{"formula": "CaMgS2", "sg": "R-3m", "xc": "the RPA on a second structure type (on r2SCAN's orbitals)", "ΔE_RPA(chalcopyrite) [meV/atom]": 181, "absolute energy difference with respect to the chalcopyrite polymorph in the random-phase approximation [meV/atom]": 181}